First-principles data

Task: estimate the HSE06 result for FrRb3TeSe [I212121, No. 24].
Answer: ΔH_mix relative to FrRb3Te2 (P-4m2) and FrRb3Se2 (P-4m2) 5.941 meV atom⁻¹